First-principles data

Calculations on one additional O atom incorporated in an amorphous Ti60Ni40 matrix (in one cell, at the highest saddle of the easiest endless path, with nearby atoms Ti 1.93, Ni 1.96, Ti 1.97, Ti 2.08 Å away) with r2SCAN (remark: a learned potential made the glass) yield an imaginary vibrational frequency of O in the fixed host, lowest of three modes of 123 cm^-1, a middle of the three O normal-mode frequencies in a rigid host of 415 cm^-1 and a highest of the three O vibrational frequencies with host atoms fixed of 563 cm^-1.